Task: estimate the r2SCAN+rVV10 result for Al replacing Cd in CdI4Pb (space group C2/m, monoclinic) (sublattice concentration 1/6).
Answer: calculated widest gap near the Fermi level 1.626 eV and calculated gap between filled and empty levels 0.000 eV

Q: What does r2SCAN meta-GGA give for the neutral Al vacancy (site 2 of 3) in Al5NbNiRu5 (space group I-4m2, tetragonal) (24-site supercell)?
A: The density of states within about 0.4 eV of the Fermi level is 0.559 states/eV per atom.

Task: estimate the DFT (PBEsol) result for a neutral Hf-on-Ru antisite defect in Ge2Hf2Ru (space group P4/mbm, tetragonal) (30-site supercell).
Answer: density of states within about 0.4 eV of the Fermi level 0.488 states/eV per atom

Task: estimate the DFT (PBEsol) result for Si substituting for Mo in ZnMoO4 (space group P2/c) (1 in 4).
Answer: net spin moment of the cell 2 μB and largest spin moment on one atom 0.484 μB

Task: estimate the BLYP result for a (100) slab of Bi2CuY (space group P4/nmm, tetragonal) (9.0 Å thin film).
Answer: work function 3.4 eV

Q: What does DFT (PBEsol) give for a thin film exposing the (010) face of BPt2 (around 8 Å in thickness)?
A: The lattice constant a is 3.261 Å, the lattice constant b is 4.242 Å, the mean distance to the nearest neighbour is 2.110 Å and the height between the outermost atoms is 7.118 Å.

Task: estimate the HSE06 hybrid DFT result for Cr substituting for Nb in NbPt2 (space group Immm) (1 in 9).
Answer: substitution energy 1.6 eV

Task: estimate the HSE06 hybrid DFT result for the (10-10) surface of MgHf2Ni4Al (space group P-3m1) (7.1 Å film).
Answer: calculated band gap 0.0 eV